Computed values

α-cristobalite SiO2(101) with 4.9 NH2 per nm², etch step (*O)3SiF + HF(g) → (*O)2SiF2 + *OH (HF breaking the Si-O back bond), 1.63 nm² cell | HSE06-D3(BJ)//r2SCAN+rVV10 with a ωB97M-V cluster correction (remark: not checked against measurements; the surface is metastable, as it has a lower form) | adsorption energy before reaction (negative if bound) -0.63 eV | reaction energy (from the separated reactants to the product) 0.18 eV
hexagonal molybdenum ditelluride, Cd substitutional on Mo (CdMo) | r2SCAN+rVV10 (remark: the spin is unsure) | unpaired electrons (charge +2) 2 | local moment on the Cd atom (charge +2, in its PAW sphere) 0.03 μB
β-gallium oxide (C2/m), K substitutional on Ga (KGa), Ga site in a shell of 6 O, mean radius 2.00 Å, charge states 0 and -1 with net moments of 0 μB and 1 μB respectively | HISS (remark: a lower electronic state was found; one charge is never the lowest (negative U); one vibration describes it poorly; such values missed their lab check) | Huang Rhys factor (charge 0, from the geometry of charge -1) 42 | effective phonon energy (charge 0, along the 0/-1 configuration coordinate) 85 meV | effective phonon energy (charge -1, along the 0/-1 configuration coordinate) 37 meV
Σ3 (111)[1-10] symmetric tilt CSL boundary in CsCl-type RhAl with Al substituted by Mg, area per solute atom of 0.61 nm² | DFT (PBEsol) (remark: not checked against measurements) | segregation energy from a substitutional site in bulk RhAl (negative if bound) (most stable site) 0.08 eV